| compound | space group | functional | result |
|---|---|---|---|
| Ag3CoF6 | P2_1/c | r2SCAN+U | calculated density 6.03 g/cm3; formation energy with respect to competing phases -4 meV per atom |
| Cu2MgSnTe4 | I-42m | PBEsol | calculated density 5.53 g/cm3; formation energy with respect to competing phases 47 meV per atom |
| Heusler MnRh2Sn | - | r2SCAN | calculated density 10.31 g/cm3; cohesive energy 4.94 eV atom⁻¹; electronic density of states at the Fermi level N(E_F) 0.29 per eV per atom |
| O22Sn5W8 | P6_3/m | r2SCAN+U | calculated density 8.30 g/cm3; formation energy with respect to competing phases 27 meV per atom |
| pyroxene-type BiGaO3 | - | r2SCAN | calculated density 7.80 g/cm3; formation energy with respect to competing phases 16 meV per atom; cohesive energy 4.41 eV atom⁻¹ |
| CrO4W | Cmmm | r2SCAN | calculated density 7.92 g/cm3; formation energy with respect to competing phases 42 meV per atom; cohesive energy 6.11 eV atom⁻¹ |
| iron monohydride | Fm-3m | r2SCAN | calculated density 6.92 g/cm3; formation energy with respect to competing phases 60 meV per atom; cohesive energy 3.44 eV atom⁻¹; electronic density of states at the Fermi level N(E_F) 0.39 per eV per atom |
| Ga2O7Si2 | C2/c | r2SCAN | calculated density 4.21 g/cm3; formation energy with respect to competing phases 27 meV per atom; cohesive energy 5.74 eV atom⁻¹ |
| B2CoFe | P2_1/m | r2SCAN | calculated density 7.25 g/cm3; formation energy with respect to competing phases 39 meV per atom; cohesive energy 5.66 eV atom⁻¹; electronic density of states at the Fermi level N(E_F) 0.46 per eV per atom |
| ZnSeO4 | I-4 | r2SCAN | calculated density 3.45 g/cm3; cohesive energy 3.57 eV atom⁻¹ |
| Ag9Al2K | I4_1/amd | r2SCAN | calculated density 7.64 g/cm3; formation energy with respect to competing phases 49 meV per atom; cohesive energy 2.83 eV atom⁻¹; electronic density of states at the Fermi level N(E_F) 0.36 per eV per atom |
| Cu2ZnSnSeS3 | P1 | r2SCAN | calculated density 4.89 g/cm3; formation energy with respect to competing phases 13 meV per atom |